First-principles data

When Cd<sub>16</sub>S<sub>15</sub> (space group I-43m, no. 217) is calculated with r2SCAN+rVV10, the bulk modulus B<sub>0</sub> is 55 GPa.
When Cu6Ga2Al (space group P-62m) is calculated with PBEsol, the bulk modulus B<sub>0</sub> is 141 GPa.
We ran r2SCAN+rVV10 on Bi<sub>12</sub>Te<sub>17</sub> (space group C2/m, no. 12) and found that its bulk modulus B<sub>0</sub> is 12 GPa.
We ran r2SCAN+rVV10 on GaNbSi<sub>22</sub>O<sub>48</sub> (space group P1, no. 1) and found that its bulk modulus B<sub>0</sub> is 40 GPa.
We ran r2SCAN+U on LiAlCr<sub>3</sub>VO<sub>8</sub> (space group R3m, no. 160) and found that its bulk modulus B<sub>0</sub> is 176 GPa.
When FeVSi<sub>2</sub>O<sub>6</sub> (space group Pbca, no. 61) is calculated with r2SCAN+U, the bulk modulus B<sub>0</sub> is 101 GPa.
When Rh<sub>2</sub>TiSn (space group I4/mmm, no. 139) is calculated with PBEsol, the bulk modulus B<sub>0</sub> is 207 GPa.
We ran r2SCAN on TlZnO(AsO4) (space group Pnnm) and found that its bulk modulus B<sub>0</sub> is 67 GPa.
We ran r2SCAN+rVV10 on K<sub>2</sub>ZnO<sub>2</sub> (space group Ibam, no. 72) and found that its bulk modulus B<sub>0</sub> is 55 GPa.
We ran r2SCAN on Mo2B9P13 (space group R3m) and found that its bulk modulus B<sub>0</sub> is 164 GPa.
We ran r2SCAN on Co<sub>2</sub>Pd<sub>3</sub> (space group I4/mmm, no. 139) and found that its bulk modulus B<sub>0</sub> is 183 GPa.
We ran r2SCAN on Mg<sub>6</sub>Ni<sub>16</sub>As<sub>7</sub> (space group Fm-3m, no. 225) and found that its bulk modulus B<sub>0</sub> is 151 GPa.
We ran r2SCAN+rVV10 on Ti<sub>6</sub>Sn<sub>4</sub>W<sub>3</sub>MoO<sub>32</sub> (space group P1, no. 1) and found that its bulk modulus B<sub>0</sub> is 114 GPa.
We ran r2SCAN on Zr<sub>6</sub>NiSb<sub>2</sub> (space group P-62m, no. 189) and found that its bulk modulus B<sub>0</sub> is 121 GPa.
When Cd<sub>3</sub>S<sub>2</sub>Cl<sub>2</sub> (space group R-3m, no. 166) is calculated with r2SCAN+rVV10, the bulk modulus B<sub>0</sub> is 40 GPa.
We ran r2SCAN+rVV10 on ThCu<sub>2</sub>P<sub>2</sub> (space group P-3m1, no. 164) and found that its bulk modulus B<sub>0</sub> is 121 GPa.
We ran r2SCAN on BaAl<sub>4</sub> (space group Imma, no. 74) and found that its bulk modulus B<sub>0</sub> is 46 GPa.
When FeAlCrO<sub>4</sub> (space group P4<sub>1</sub>22, no. 91) is calculated with r2SCAN+U, the bulk modulus B<sub>0</sub> is 199 GPa.
When Nb<sub>2</sub>CBi (space group P-3m1, no. 164) is calculated with r2SCAN, the bulk modulus B<sub>0</sub> is 68 GPa.
We ran r2SCAN+rVV10 on Cu<sub>2</sub>Zn<sub>3</sub>Br<sub>8</sub> (space group P-4, no. 81) and found that its bulk modulus B<sub>0</sub> is 18 GPa.
When CsLi<sub>4</sub>BaSrLaAl<sub>12</sub>N<sub>16</sub> (space group I-4, no. 82) is calculated with r2SCAN, the bulk modulus B<sub>0</sub> is 136 GPa.
We ran r2SCAN+rVV10 on Zn<sub>2</sub>ScTe<sub>4</sub> (space group C2/m, no. 12) and found that its bulk modulus B<sub>0</sub> is 39 GPa.
We ran r2SCAN on Ti<sub>15</sub>TeO<sub>32</sub> (space group Cm, no. 8) and found that its bulk modulus B<sub>0</sub> is 182 GPa.
We ran r2SCAN on AuCa5Cu4N5 (space group P42/m, no. 84) and found that its bulk modulus B<sub>0</sub> is 102 GPa.
We ran r2SCAN+rVV10 on NbO<sub>2</sub>F (space group P3<sub>1</sub>21, no. 152) and found that its bulk modulus B<sub>0</sub> is 104 GPa. Experimentally, NbO2F (Pm-3m) has a bulk modulus of 24.8 GPa.
We ran r2SCAN on Ba<sub>5</sub>Nb<sub>2</sub>O<sub>9</sub>(O<sub>2</sub>) (space group C2/c, no. 15) and found that its bulk modulus B<sub>0</sub> is 83 GPa.
We ran r2SCAN on B2CeCo3 (space group P6/mmm, no. 191) and found that its bulk modulus B<sub>0</sub> is 203 GPa.
We ran r2SCAN+U on SrLaCrO<sub>4</sub> (space group I4mm, no. 107) and found that its bulk modulus B<sub>0</sub> is 156 GPa.
We ran r2SCAN on GaN (space group P4<sub>2</sub>/mnm, no. 136) and found that its bulk modulus B<sub>0</sub> is 185 GPa. Experiment gives GaN (hexagonal, P63mc) a bulk modulus of 188 GPa.
We ran r2SCAN+rVV10 on Li<sub>2</sub>Sn<sub>3</sub>O<sub>7</sub> (space group P-1, no. 2) and found that its bulk modulus B<sub>0</sub> is 75 GPa.
We ran r2SCAN on Zr<sub>2</sub>IrAl<sub>3</sub> (space group P6<sub>3</sub>/mmc, no. 194) and found that its bulk modulus B<sub>0</sub> is 152 GPa.
When MgAs (space group Pbca, no. 61) is calculated with r2SCAN, the bulk modulus B<sub>0</sub> is 54 GPa.